InGaO (P21/c, No. 14)
functional: r²SCAN
magnetic moment: 0.00 μB per atom

Cu4(SO4)Se (P-1, No. 2)
functional: r²SCAN+rVV10
magnetic moment: 0.01 μB per atom

Cs3LiAg2Bi2 (C2/m, No. 12)
functional: r²SCAN
magnetic moment: 0.00 μB per atom

LaCu3Sb2 (P6/mmm, No. 191)
functional: r²SCAN+rVV10
remark: the magnetic order is undecided
magnetic moment: 0.00 μB per atom

Ga7B3 (P-1)
functional: r²SCAN
magnetic moment: 0.00 μB per atom

VNi3P3 (C2/c)
functional: r²SCAN+rVV10
remark: the magnetic order is undecided
magnetic moment: 0.10 μB per atom

GaO(CO2)F (P63mc, No. 186)
functional: r²SCAN+rVV10
magnetic moment: 0.00 μB per atom

LaNbO3 (P21, No. 4)
functional: r²SCAN
magnetic moment: 0.00 μB per atom

VMn3 (Immm, No. 71)
functional: OFR2
magnetic moment: 0.45 μB per atom

Ba2PtHfO6 (P63/mmc, No. 194)
functional: r²SCAN
magnetic moment: 0.00 μB per atom

CaSc2Ni (Pmc21, No. 26)
functional: r²SCAN
magnetic moment: 0.06 μB per atom

KAg(NO3)F (Imm2)
functional: r²SCAN
magnetic moment: 0.00 μB per atom